SCAN0 gives C16H12N8O2 (P-1, No. 2) a theoretical smallest direct gap of 3.950 eV. r2SCAN meta-GGA gives CoNi3Au2Sn8 (Pm, No. 6) an energy of formation of -0.15 eV per atom. rVV10 gives alpha-CF4 (C2/c, No. 15) (under an applied pressure of 1 GPa) (remark: doubtful) a hole mass (harmonic mean over directions) of 6.808 m_e. SCAN+rVV10 gives Mn2Cl2BrI (R3m, No. 160) (ε_[0001] = +1%, uniaxial) a largest spin moment on one atom of 4.534 μB.